Lu$_2$O$_3$(100) [Ia$\bar{3}$]/SiO$_2$(001) [P4$_1$2$_1$2] junction by r²SCAN+rVV10 → W$_{sep}$ 2.15 J/m2, interface dipole (ID) -1.86 eV
parawollastonite (CaSiO$_3$), interstitial O by r²SCAN with HSE06 band edges → zero-phonon line for hole capture in charge state -2 3.53 eV
FeNb$_3$Se$_6$ (space group #182) by DFT (r2SCAN) → main component V$_{zz}$ of the EFG tensor at Se 6.77 ×10²¹ V/m², asymmetry parameter η of the Se EFG tensor 0.55
LaPtIn6 (space group P4/mmm) by DFT (r2SCAN) → main component V$_{zz}$ of the EFG tensor at Pt 4.68 ×10²¹ V/m², asymmetry parameter η of the Pt EFG tensor 0.00